HgBa2CuO4 in P4/mmm by MACE-MPA-0 (machine-learned potential) -> volume 19.0 Å³/atom